DFT results

Calculations on the vacancy–F complex (V_O–F_O) in baddeleyite-type hafnium oxide (on the O site with 4 Hf neighbours at a mean 2.20 Å and the O site with 3 Hf neighbours at a mean 2.08 Å, net spin 1 μB at charge +2 and 0 μB at charge +1, in a metastable form at charge +2) with HSE06 (remark: the pair isn't bound at some charges; the host also self-traps holes; such values missed their lab check) yield a FWHM at 0 K of the luminescence from hole capture by a centre of charge +1 of 0.49 eV.